{"compound": "cubic CuCo4FeSe8", "space_group": "No. 216", "method": "r2SCAN", "mean electron mass [m_e]": 5.60}
{"compound": "orthorhombic Ba2InAlSe5", "space_group": "No. 36", "method": "r²SCAN+rVV10", "mean electron mass [m_e]": 0.34}
{"compound": "AgAlO2", "space_group": "P63/mmc", "method": "r2SCAN", "mean electron mass [m_e]": 0.54}
{"compound": "triclinic C26H20MnN10O4S2", "space_group": "No. 2", "method": "r²SCAN+rVV10", "mean electron mass [m_e]": 4.80}
{"compound": "monoclinic C17H20N2", "space_group": "No. 4", "method": "r²SCAN+rVV10", "mean electron mass [m_e]": 18.00}
{"compound": "C2H5Li2NO6S", "space_group": "Pna21", "method": "r²SCAN+rVV10", "mean electron mass [m_e]": 4.80}
{"compound": "K3SmNb2O8", "space_group": "P-3m1", "method": "r2SCAN", "mean electron mass [m_e]": 1.10}
{"compound": "triclinic SbI2F6", "space_group": "No. 2", "method": "r²SCAN+rVV10", "mean electron mass [m_e]": 18.00}
{"compound": "monoclinic ordered TiBr1.5Cl1.5", "space_group": "No. 6", "method": "r²SCAN+U+rVV10", "mean electron mass [m_e]": 10.00}
{"compound": "BaHf15O31", "space_group": "P1", "method": "r2SCAN", "mean electron mass [m_e]": 24.00}
{"compound": "monoclinic AgBiGe2Se6", "space_group": "No. 15", "method": "r²SCAN+rVV10", "mean electron mass [m_e]": 0.36}
{"compound": "triclinic K4TiO4", "space_group": "No. 2", "method": "r2SCAN", "mean electron mass [m_e]": 0.63}
{"compound": "cubic Rb2AgGaF6", "space_group": "No. 225", "method": "r2SCAN", "mean electron mass [m_e]": 0.48}
{"compound": "triclinic Cu7V6O19", "space_group": "No. 2", "method": "r²SCAN+U", "mean electron mass [m_e]": 17.00}
{"compound": "monoclinic BiVSbO6", "space_group": "No. 15", "method": "r²SCAN+U", "mean electron mass [m_e]": 2.30}
{"compound": "triclinic C12H12N2O5S", "space_group": "No. 2", "method": "r²SCAN+rVV10", "mean electron mass [m_e]": 6.10}